Computed values

When NaSi3Ge3 (Cmc21) is calculated with DFT-LDA (remark: doubtful: the cell and its end members may not have kept one structure), the E_mix (ref. NaSi6 and NaGe6, both Cmcm) is 25.27 meV per atom.